Simulation summary

| Crystal | Symmetry | Case | Method | Remark | Result |
|---|---|---|---|---|---|
| a-Al2O3 (7.2 OH/nm²) | - | MoO2Cl2 adsorbed on a full inhibitor layer of CF3COOH (bound by CF3COOH + OH* → C2O2F3* + H2O; 3.6 per nm²), 1.11 nm² surface unit cell | r2SCAN+rVV10 | one patch of a glass that a learned potential made; the slab has a lower form | shortest O–Al distance between the molecule and the surface (O in the molecule, Al in the surface) 2.06 angstrom; Mo height of the precursor above the pristine layer's top heavy atom -1.4 angstrom; net Bader charge of the adsorbed molecule 0.02 e |
| the gas-phase dissociative electron attachment e⁻ + Ir(NMe2)3 → Ir(NMe2)2⁻ + NMe2 | - | - | r2SCAN-D4//ωB97X-D3(BJ) | not checked against measurements | 0 K thermochemical limit for the reaction 1.95 eV |
| Al(CH3)Cl adsorbed on the Mo (111) facet | - | - | RPBE//rev-vdW-DF2 | the same calculation in rev-vdW-DF2 missed its lab check; some starts fell apart, so it may be short-lived | energy of formation from Al(s), CH4(g), HCl(g) and H2(g) -2.25 eV |
| hydroxylated (-111) surface of monoclinic ZrO2 with 4.5 bridging OH groups per nm² | - | Si atom (in C3H7Cl2Si; bonded to C and 2 Cl, and to 2 O of the surface) of reacted Si(nPr)Cl3 (split into C3H7Cl2Si (on O and Zr) and Cl (on Zr)), adsorbed at an areal density of 0.75/nm² | r2SCAN ΔSCF on r2SCAN+rVV10 geometries | not checked against measurements; other products may be lower | core-level Si 2p3/2 binding-energy shift (relative to Si bonded to C and 3 Cl in gaseous Si(nPr)Cl3) -1.63 eV; initial-state part of the Si 2p3/2 shift (relative to Si bonded to C and 3 Cl in gaseous Si(nPr)Cl3) -0.44 eV; final-state (screening) part of the Si 2p3/2 shift (relative to Si bonded to C and 3 Cl in gaseous Si(nPr)Cl3) -1.19 eV |
| amorphous indium gallium zinc oxide with an atomic ratio of In:Ga:Zn = 1:1:4 | - | Ga atom (with a share of the trapped electrons; neighbours O at 1.88, 1.96 and 2.00 Å; nearest metal In at 2.77 Å; 4.32 Å from the defect) at an O vacancy holding one H (charge -1; as H on metal; the missing O was bonded to 1 In and 2 Zn; nearest metals Zn at 1.9 Å, Zn at 1.9 Å, In at 2.5 Å, Zn at 3.0 Å and Ga at 3.1 Å) | HSE06 ΔSCF on r2SCAN geometries | not checked against measurements; a learned potential made the glass; metals trap two of the electrons, and in HSE06 such forms are almost never as stable as charge +1; includes a lasting rearrangement of the glass; without the cell's charged background, about 0.2 eV higher per unit of positive charge | Ga 2p core-level shift (CLS) from the mean Ga binding energy in the pristine film 0.07 eV |
| monoclinic HfO2 | P2_1/c | Co_Hf, overall spin moment 2 μB when the defect charge is +1, 3 μB when it is 0, metastable arrangement when it is 0 | HISS | the same atoms are lower as another defect; the spin is unsure; a lower electronic state was found; such values missed their lab check | relaxation energy in charge state +1, from the equilibrium geometry of charge state 0 1.13 eV; S (q = +1, from the q = 0 geometry) 23; ħω_eff, charge state q = +1, along the +1/0 configuration coordinate 43 meV; relaxation energy in charge state 0, from the equilibrium geometry of charge state +1 1.31 eV; S (q = 0, from the q = +1 geometry) 29; ħω_eff, charge state q = 0, along the +1/0 configuration coordinate 40 meV |
| SiClF3 adsorbed on Si-terminated IrSi(011) (axes b < a < c) | - | - | RPBE//rev-vdW-DF2 | the same calculation in rev-vdW-DF2 missed its lab check | Ead (negative = bound) 0.16 eV; formation energy referenced to gas-phase HF, SiH4, HCl and H2 -4.00 eV |
| Ti(cyclo[CCHCHCHCH]) adsorbed on Si-terminated C54-TiSi2(111) precovered with 2.2 Ti(Cp) per nm² | - | 1.82 nm² cell | rev-vdW-DF2 | - | q_Bader(ads) -0.06 e; work function change upon adsorption, ΔΦ 0.02 eV; wavenumber of the stiffest harmonic adsorbate mode 3172 cm^-1 |
| aqueous-phase complexation reaction B(OH)3 + C4H6O6 ⇌ B(C4H4O6)(OH) + 2 H2O | - | ligand, in any protonation state: L-tartrate | r2SCAN-D4/SMD//B3LYP-D4 with 12 explicit outer waters | not checked against measurements, and ωB97M-V/SMD's mean absolute error on binding constants is 1.8 log units | log K value for the reaction at 25 °C -2.2 |
| orthorhombic PtF6 | Pnma | - | rev-vdW-DF2 | open d shells are described poorly without a U | cell volume per atom 14 A^3/atom |
| an extra Ru atom in amorphous Ta2N | - | relaxed from the largest voids, mean over sites | DFT-r2SCAN | this method missed its lab check; a learned potential made the glass; other atoms move most in some hops; the glass settled further at some sites; single hops understate the barrier to diffusion | energy barrier of the most facile single hop 1.56 eV; saddle-point solution energy of the lowest-barrier hop vs. bulk Ru 1.71 eV |
| pair of neutral Cr and Cs atoms in vacuum | - | state: lowest found, energy reference: free atoms | scalar-relativistic r2SCAN | not checked against measurements | interatomic potential at 0.7 Å 650.0 eV; interatomic potential at 0.8 Å 408.3 eV; interatomic potential at 0.9 Å 264.6 eV; interatomic potential at 1 Å 170.9 eV; interatomic potential at 1.1 Å 111.8 eV; interatomic potential at 1.2 Å 75.36 eV |
| an isolated pair of neutral Al atoms | - | lowest electronic state found, relative to the separate atoms | scalar-relativistic Hartree-Fock | not checked against measurements | interatomic potential at 1.4 Å 14.04 eV; interatomic potential at 1.5 Å 10.11 eV; interatomic potential at 1.6 Å 7.036 eV; interatomic potential at 1.8 Å 2.924 eV; interatomic potential at 2 Å 0.772 eV; interatomic potential at 2.2 Å -0.176 eV |
| 4H-SiC | P63mc | interstitial Co, net spin 2 μB at charge +1 and 1 μB at charge 0, in a metastable form at charge 0 | HISS | one charge is never the lowest (negative U); a lower electronic state was found; one vibration describes it poorly; such values missed their lab check | S (q = +1, from the q = 0 geometry) 45; ħω_eff, charge state q = +1, along the +1/0 configuration coordinate 26 meV; S (q = 0, from the q = +1 geometry) 41; ħω_eff, charge state q = 0, along the +1/0 configuration coordinate 23 meV; spectral width of the emission at T = 0 K (h⁺ capture, initial q = 0) 0.31 eV |
| SiO2-covered Si(001) (model #2) | - | O atom (bonded to 3 Si at 1.77 to 1.80 Å; 1.8 Å from the defect's centre; 0.1 Å into the amorphous SiO2 from the interface) at a Si dangling bond (backed by three O) (charge +1; 1.5 Å into the amorphous SiO2 from the interface) in a stack | PBEsol ΔSCF on HSE06 geometries | atoms' shifts narrowly missed their lab check; one small model of the interface | O 1s CLS vs. mean BE inside defect-free a-SiO2 1.10 eV; O 1s binding energy shift due to initial-state effects, relative to the line averaged over the interior of the amorphous SiO2 before the defect is introduced 2.42 eV; O 1s final-state shift, referenced to the mean peak position in the interior of the pristine amorphous SiO2 -1.32 eV |
| pair of neutral Ni and Hf atoms in vacuum | - | lowest state identified, spin-unrestricted SCF | scalar-relativistic r2SCAN | - | expectation value of the total spin-squared operator S² at r = 0.3 Å 6.01; expectation value of the total spin-squared operator S² at r = 0.35 Å 6.01; expectation value of the total spin-squared operator S² at r = 0.4 Å 6.19; expectation value of the total spin-squared operator S² at r = 0.45 Å 6.05; expectation value of the total spin-squared operator S² at r = 0.5 Å 6.02; expectation value of the total spin-squared operator S² at r = 0.6 Å 6.00 |
| clean Ru(0001) surface | - | reaction RuCp2 → C10H9Ru* + H* (by C-H scission; RuCp2 = bis(cyclopentadienyl)ruthenium) at a full inhibitor layer of butanethiol (bound by BuSH → C4H9S* + ½ H2; 5.7 per nm²), less one molecule per cell,, 1.57 nm² surface unit cell | rev-vdW-DF2//r2SCAN+rVV10 | not checked against measurements; an unconfirmed saddle | transition-state energy relative to the separated reactants 0.97 eV; activation barrier from the adsorbed state 1.41 eV; shift of the transition-state energy by the inhibitor, inhibited less uninhibited surface, each at its best site 2.69 eV |
| gaseous SnCl3(NC4H8)⁺ | - | doublet, cation of: trichloro(pyrrolidino)tin | ωB97X-D3(BJ) | the ion is at best metastable | q_Hirshfeld(Sn) 0.66 e; Hirshfeld charge q(Cl) per atom -0.07 e; Hirshfeld charge on the pyrrolidino ligand 0.55 e; Hirshfeld Nα − Nβ for the Sn atom 0.03; Hirshfeld spin population on each Cl atom 0.00; Hirshfeld spin population on the pyrrolidino ligand 0.97 |
| gas-phase reaction IrCl(PF3)2 + H2 → IrH(PF3)2 + HCl | - | - | transition-state theory on ωB97M(2)//PBE0-D3(BJ) | not checked against measurements; the saddle lies below the separated products; oxidative addition wasn't searched | log10 of the effective first-order rate constant in s⁻¹ for 100 Pa of coreactant at 200 °C -4.5; log10 of the effective first-order rate constant in s⁻¹ for 100 Pa of coreactant at 300 °C -2.1; log10 of the effective first-order rate constant in s⁻¹ for 100 Pa of coreactant at 400 °C -0.5 |
| the gas-phase reaction AlMe2Cl(AsH3) → AlMe2Cl + AsH3 | - | - | PBE0-D3(BJ) | this method missed its lab check | BDE at 298 K 42.9 kJ mol⁻¹; entropy of reaction at 298 K and 1 bar 139 J/(mol K) |
| tetragonal (P42/nmc) ZrO2 with Ti on 6.25% of the cation sites | - | clamped to the polar phase's (111) plane at -2% biaxial strain, in its own lowest orientation, one quasi-random Zr30Ti2O64 cell | DFT-r2SCAN | not checked against measurements | shortest axis of the pseudocubic unit cell 5.075 angstrom; bpc (apc ≤ bpc ≤ cpc) 5.082 angstrom; largest of the three pseudocubic cell lengths 5.259 angstrom |
| dissociation of adsorbed BH into adsorbed B and H on Ir(211) with 14.6 preadsorbed F atoms per nm² | - | 1.09 nm² surface supercell | optB88-vdW//rev-vdW-DF2 | the same calculation in rev-vdW-DF2 missed its lab check on clean surfaces' barriers; the layer rearranges into a higher form than its reference, and a lower one may exist; an adsorbed state may be short-lived; the layer has a lower arrangement that the search missed; the layer rearranges into a lower form than its reference; the products may have a lower form, or attract; the top lies below the separated reactants or products | Ea,rev (from separately adsorbed products) -0.40 eV |
| one F atom replacing one O atom in amorphous In-Ga-Zn oxide (In:Ga:Zn atomic ratio 1:2:1) | - | O site originally coordinated by two Ga (1.84, 1.93 Å), one In (2.10 Å) and one Zn (2.30 Å) | HISS | a learned potential made the glass; not checked against measurements; one site in one model | O vacancy filling energy relative to ½F2 (q = 0 empty, q = +1 filled, EF at the CBM, negative if exothermic) -3.57 eV; O vacancy filling energy relative to ½F2 (q = +2 empty, q = +1 filled, EF at the CBM, negative if exothermic) -5.06 eV |
| MeOH adsorbed on bare TiN(111), ending in Ti | - | molecular adsorbate, areal density 1.08 nm⁻² | vdW-DF2 | the same calculation in r2SCAN+rVV10 missed its lab check; at best metastable, as a reacted form is lower in r2SCAN+rVV10 | energy of adsorption, negative when adsorption is favorable -0.86 eV |